| Formula | Space group | System | Functional | Result |
|---|---|---|---|---|
| TaW6 | R-3 | - | EAM (force field) | cell volume per atom 16 Å³ per atom |
| MoPt6Pd | P4/mmm | Au(Pt) (next to 4 Pd and 8 Pt), 1 out of 24 | HSE06 | substitutional energy 0.4 eV |